Relaxed structures from a DFT study of one impact of a neutral 50 eV Xe atom on fluorinated monoclinic HfO2(-111), with 18.3 F per nm²; incident along the normal, on a line that passes 1.14 Å from F 1.0 Å above the top and 1.30 Å from Hf 0.5 Å below the top

They can include metastable forms, forms that only their symmetry keeps from distorting, and reference structures, such as a clean host or a free molecule. Many lattices were held, and may come from another functional. Learned potentials proposed many of the starting structures, and made any amorphous part.

A slab after an impact (48 F, 36 Hf and 48 O atoms), relaxed in r2SCAN with the first 45 atoms held:
132
Lattice="11.8704 0 0 -4.9449 11.0328 0 0 0 24.8" pbc="T T F"
F 9.338 1.95 2.002
F 3.736 5.632 2
F -1.868 9.308 2
F 6.496 1.331 2.55
F 0.893 5.012 2.549
F 7.156 8.689 2.55
F 2.478 2.905 2.79
F 8.741 6.584 2.793
F 3.136 10.257 2.793
F -0.059 2.375 2.91
F 6.208 6.051 2.912
F 0.603 9.726 2.913
F 7.902 3.656 3.112
F 2.297 7.333 3.113
F -3.308 11.009 3.113
F 10.588 0.273 3.436
F 4.982 3.952 3.436
F -0.624 7.63 3.437
O 4.238 0.622 3.831
Hf 9.644 2.478 3.787
O -1.368 4.301 3.831
Hf 4.039 6.155 3.787
O 4.898 7.978 3.832
Hf -1.566 9.832 3.787
Hf 6.326 0.195 4.047
Hf 0.721 3.875 4.045
Hf 6.986 7.552 4.046
Hf 3.796 2.488 4.232
Hf -1.809 6.166 4.234
Hf 4.457 9.844 4.234
F 8.348 0.873 4.5
F 2.743 4.551 4.499
F -2.862 8.229 4.502
Hf 0.484 0.349 4.714
Hf 6.749 4.027 4.713
Hf 1.144 7.705 4.713
F 1.806 2.053 4.871
O 5.873 2.157 4.941
F 8.072 5.729 4.874
O 0.267 5.835 4.941
F 2.467 9.407 4.875
O 6.533 9.512 4.942
O -0.677 2.062 5.205
O 5.588 5.74 5.205
O -0.017 9.419 5.206
O 2.935 6.953 5.44
O 8.476 3.224 5.468
O -2.694 10.587 5.468
O 3.875 2.897 6.189
O 0.912 3.88 6.238
O -1.802 6.555 6.2
O 4.423 10.173 6.215
O 6.604 0.156 6.511
O 7.262 7.561 6.515
O 0.191 0.214 6.793
O 6.453 3.903 6.833
O 0.86 7.664 6.777
Hf 5.542 1.894 7.035
Hf -0.087 5.595 7.121
Hf 6.13 9.36 7.15
Hf -0.254 2.318 7.318
O -1.442 4.071 7.295
Hf 5.943 5.953 7.332
O 4.242 0.429 7.433
Hf 2.929 7.213 7.4
Hf 8.521 3.453 7.53
Hf 2.583 3.892 7.506
O 4.026 5.364 7.469
O 4.921 7.755 7.499
Hf 0.373 9.615 7.459
Hf -2.694 10.862 7.516
O 9.596 1.684 7.554
O -1.608 9.021 7.609
O 1.885 1.817 7.727
Hf -2.854 7.427 7.712
Hf 8.371 0.083 7.789
O 7.97 5.527 8.094
O 1.734 5.748 8.064
O 2.44 9.094 8.225
O 7.168 1.924 8.336
O -4.017 9.252 8.41
O 0.745 3.63 8.73
O -1.109 6.514 8.685
O 5.134 10.291 8.729
O 3.619 3.095 9.095
F -0.159 1.391 9.208
O 5.77 5.727 9.438
O 0.358 9.837 9.473
O 2.376 0.053 9.681
O 8.833 3.706 9.706
O 7.867 0.024 9.832
Hf 1.694 2.269 9.909
O -3.229 7.235 9.879
F 6.302 3.558 10.211
Hf 7.629 5.373 10.178
F 0.987 7.261 10.228
F 5.401 1.179 10.434
O 4.085 8.589 10.489
Hf 2.028 9.221 10.506
Hf -3.507 9.354 10.452
Hf 4.303 4.341 10.584
Hf -1.18 6.96 10.601
Hf 7.432 1.893 10.715
F -0.259 4.949 10.849
Hf 4.793 10.541 10.777
F 6.818 10.664 10.836
O 2.258 4.133 10.937
O -1.585 8.851 10.933
O 9.463 1.533 11.195
Hf -0.939 10.892 11.31
F 3.011 1.719 11.411
F 0.16 2.484 11.384
Hf 10.182 3.403 11.444
O 3.707 6.082 11.38
F 6.907 8.2 11.393
F -2.473 5.606 11.56
F 6.406 5.889 11.846
F 8.09 3.641 11.938
Hf 1.718 5.799 11.91
F 0.687 9.755 11.931
Hf 4.996 7.523 11.998
F 3.078 10.295 12.007
F -2.944 10.393 12.123
F 4.795 3.564 12.223
F 2.261 7.826 12.205
F 6.841 1.494 12.442
F -0.145 6.772 12.386
F 5.297 9.54 12.551
F 4.201 0.269 13.133
F -1.444 3.681 13.278
F 1.812 5.177 13.661
F 4.583 7.249 13.803
